Calculated properties

crystal & symmetry & system & functional & remark & result \\
\hline
wurtzite ZnO with aluminum substituted on 4.17% of cation sites and a compensating cation-vacancy concentration of 2.08% of cation sites & - & fully relaxed Zn45Al2O48 supercell, one special quasi-random structure & DFT-PBEsol & - & lattice constant a 3.222 Å; lattice constant c 5.197 Å \\
A-type lanthana & - & Hf substituting for La complexed with H at an interstitial site (Hf_La–H_i), charge -1, spin 1/2, about Cs symmetry, nucleus: La with 7 O at 2.33 to 2.76 Å, 4.07 Å from the atom with the most spin, mean of 2 alike & hybrid DFT (HSE06) & hardly checked against measurements for such a metal; a lower, rearranged state exists; the cell is far too small for this state; the orbital term is left out, and may be large; the isotropic part lacks core polarization & principal ¹³⁹La hyperfine value (smallest in size) 11.4 MHz; principal ¹³⁹La hyperfine value (middle in size) 11.8 MHz; principal ¹³⁹La hyperfine value (largest in size) 12.4 MHz \\
surface reaction ScI3(ads) → ScI2(ads) + I(ads) on Al/Sc-terminated Al3Sc(111) initially covered with C2H5 at 5.2 per nm² & - & in-plane cell area 1.16 nm² & r2SCAN+rVV10//rev-vdW-DF2 & the same calculation in rev-vdW-DF2 missed its lab check on clean surfaces' barriers; the layer rearranges into a higher form than its reference, and a lower one may exist; getting through the layer probably has a higher barrier; only an estimate, as no saddle converged & activation barrier from the adsorbed reactant 1.10 eV; energy of the transition state relative to the gas-phase reactant -0.38 eV \\
amorphous indium gallium zinc oxide with an atomic ratio of In:Ga:Zn = 5:1:6 & - & O atom (neighbours In at 2.03 Å (which has 5 O), In at 2.05 Å (5 O), In at 2.24 Å (6 O)), pristine structure from quench run 6, 1 eV line broadening, absolute energy scale set by the measured peak of ZnO & r2SCAN with a full core hole & such values missed their lab check; a learned potential made the glass & onset of the O K-edge absorption (where the cross-section reaches 0.25 Mb) 531.08 eV; centroid of the O K-edge absorption (over 528 to 548 eV) 537.99 eV; peak energy of the O K-edge absorption (1st of 3 peaks) 532.6 eV; peak energy of the O K-edge absorption (2nd of 3 peaks) 537.4 eV; peak energy of the O K-edge absorption (3rd of 3 peaks) 543.2 eV \\
zinc(II) oxide & - & Al substituting for Zn complexed with Mg substituting for Zn (Al_Zn–Mg_Zn), charge +1, Cs symmetry, local vibrational mode: the 2nd highest of 9 & DFT (r2SCAN) & - & share of the mode's kinetic energy (on the defect's Al) 0.40; share of the mode's kinetic energy (on an O 1.79 Å from the defect's Al, the highest in share of 4 such) 0.23; share of the mode's kinetic energy (on an O 1.79 Å from the defect's Al, the 2nd highest in share of 4 such) 0.16; share of the mode's kinetic energy (on an O 1.79 Å from the defect's Al, the 3rd highest in share of 4 such) 0.11; share of the mode's kinetic energy (on an O 1.79 Å from the defect's Al, the 4th highest in share of 4 such) 0.04; angle of the motion from the c axis (for the defect's Al) 70 degrees \\
tetragonal STO & I4/mcm & Ti vacancy (V_Ti), spin magnetic moments of 1 and 0 μB in charge states -1 and -2, respectively, metastable in charge state -1 & HISS & one charge is never the lowest (negative U); depends on the cell's size; may include a distortion of the host itself; such values missed their lab check & effective phonon energy (charge -1, along the -1/-2 configuration coordinate) 33 meV; relaxation energy (charge -2, from the geometry of charge -1) 1.86 eV; Huang Rhys factor (charge -2, from the geometry of charge -1) 44; effective phonon energy (charge -2, along the -1/-2 configuration coordinate) 38 meV; emission width at 0 K (electron capture at charge -1) 0.64 eV \\
Janus monolayer TaOBrI of NbOI2 type with Br on top and I on the bottom & - & geometry optimization started from a polar phase & DFT-PBEsol & not checked against measurements; it has no polar well & lattice constant along the metal-oxygen chain axis 3.853 Å; lattice constant along the halogen-bridged axis 7.183 Å; thickness between its outer atomic planes 4.39 Å; metal dimerization (long minus short metal-metal distance across the halogen bridges) 1.149 Å; electrostatic potential step (vacuum above minus below) -0.559 V \\
ordered Hf0.5Zr0.5O2 & Pc & Sr substituting for Hf complexed with Y substituting for Hf (Sr_Hf–Y_Hf), -1 charge state, polar o-phase, Hf and Zr ordered on alternate (001) planes & DFT (r2SCAN) & - & Bader charge of O (mean over 2 atoms 3.0 Å from the defect's centre) -1.33 e; Bader charge of Zr (one atom 3.1 Å from the defect's centre) 2.64 e; Bader charge of O (one atom 3.4 Å from the defect's centre) -1.36 e; Bader charge of O (one atom 3.5 Å from the defect's centre) -1.32 e; Bader charge of O (one atom 3.8 Å from the defect's centre) -1.34 e; Bader charge of O (one atom 3.9 Å from the defect's centre) -1.36 e \\